TlSbF6 (space group R-3) by MS-B86bl => enthalpy of formation -2.14 eV/atom